Computed values

## trigonal Al₃As₂Sb (P3m1)
SCAN results
E_f: -0.43 eV/atom

## orthorhombic InCsOS (Pmm2), under an applied pressure of 4.5 GPa
PBE+D3 results
theoretical minimum direct band gap: 0.628 eV

## trigonal GaInN₂ (P3m1)
MACE-MPA-0 (machine-learned potential) results
volume per atom: 13.9 A^3/atom

## cubic sodium monoxide (Pn-3m)
PBEsol results
elastic constant C11: 27.71 GPa
elastic constant C12: 32.19 GPa
elastic constant C44: 14.30 GPa

## Fe3Co8Pd (P2/m)
EAM (force field) results
VRH shear modulus G: 48.13 GPa
Hill Young's modulus EH: 131.2 GPa

## monoclinic In₄BP₃Sb₂ (Cm)
PET-OMat-S+D3(BJ) (machine-learned potential) results
E_f: 0.07 eV/atom

## TiGe2 (I4/mmm)
optB88-vdW results
E_f: -0.14 eV/atom

## CdSn3O4 (Pmm2), at 6 GPa
r²SCAN+D3(BJ) results
largest Cd–ligand distance in the first coordination shell: 2.316 Å
relative change in volume ΔV/V0: -9.776 %